Calculated properties

According to LDA, Ag4ClI3 (P3m1) (+2% uniaxial strain along [11-20]) has an atomic volume of 28.0 A^3/atom.
According to r²SCAN, ordered PdGe0.25Si0.75 (#36) has a theoretical band gap of 0.00 eV.
At the GGA-PBEsol level, VP2O7 (#14) (-2.4% (001) biaxial strain) shows a largest O–ligand distance in the first coordination shell of 1.604 Å and a strain along the (001) plane normal of 0.795 %.
At the GGA-PBE level, PbSi5C5Sn (#156) (remark: doubtful: it includes the strain energy of another functional's geometry) shows an E_form of 0.26 eV atom⁻¹.
At the rev-vdW-DF2 level, Sn2Cd2SSe3 (#6) shows a density of 6.166 g/cm³, an average nearest-neighbor distance of 2.814 Å, a lattice parameter a of 4.125 Å, a unit-cell edge length b of 4.129 Å, a lattice constant c of 11.56 Å and a conventional unit cell angle β of 90.02 °.
According to MACE-MPA-0 (machine-learned potential), IrPdGeSi (Pm) (-1.2% biaxial strain in the (100) plane) has an atomic volume of 15.2 A^3/atom.
At the PET-OMat-S (machine-learned potential) level, HfC (#225) (same cell size and shape as NbC) shows an aggregate compressional wave velocity VP of 6.774 km/s, a shear sound speed (polycrystalline) of 3.986 km/s and a ΘD (elastic) of 584.0 K. Experiment gives unstrained HfC (NaCl type, Fm-3m) a Debye temperature of 552 K (from elastic constants).
According to GGA-PBE, CaLaFe2O6 (#225) has a DOS within ~0.2 eV of EF of 0.340 states/eV per atom, a spin polarization near the Fermi level of -50.68 %, a polycrystalline shear modulus in the Voigt-Reuss-Hill approximation of 86.74 GPa, a Hill Young's modulus EH of 221.6 GPa, a single-crystal elastic constant C11 of 273.6 GPa and a single-crystal elastic constant C12 of 112.3 GPa.
At the r²SCAN level, InCl3 (#167) shows an electron effective mass of 0.46 m_0.
According to SevenNet-l3i5 (machine-learned potential), ordered Al0.75Ga0.25As (#215) (+3% (111) biaxial strain) has a strain energy per atom of 16.43 meV/atom and a mean biaxial stress (tension positive) of 3.580 GPa.
At the revTPSS level, Lu2Si3O9 (P63/mcm) shows a theoretical band gap of 4.57 eV.
At the GGA-PBE level, Li2TaAsO6 (#146) shows a lattice parameter a of 5.058 Å, a lattice constant c of 13.30 Å, a density of 6.183 g/cm³ and an average nearest-neighbor distance of 1.896 Å.
According to GGA-PBE, CoAgAlAs (Pm) (-2.25% biaxial strain in the (001) plane) has an atomic volume of 15.3 A^3/atom.
At the rev-vdW-DF2 level, WMo3Se8 (P-6m2) shows a theoretical band gap of 0.82 eV.
At the HSE06 level, YScAl2O6 (#164) shows a theoretical minimum direct energy gap of 5.792 eV.
According to GGA-PBE, Sr2BiNbO6 (P4/mmm) has a DOS within ~0.2 eV of EF of 0.127 states/eV per atom.